Simulation summary

- CaAgCl3 in #162: DFT (r2SCAN) volume 27 Å³ per atom